Computed values

compound & symmetry & functional & electron eff. mass (ab plane) [m0] & electron m* (∥ c) [m0] \\
\hline
TiGeO3 & I4/m & r2SCAN+U+rVV10 & 2.2 & 0.51 \\